First-principles data

We ran r2SCAN+rVV10 on sodium(110) [Im-3m] on top of yttrium tantalate (001) [P2/c] and found that its shortest distance across is 2.25 Å and its interface dipole is -0.417 eV.
When ruthenium aluminide (100) [Pm-3m] on top of barium tritelluride (100) [P-421m] is calculated with r2SCAN+rVV10 (remark: this method failed a lab check: work of separation), the work of separation is 3.15 J/m².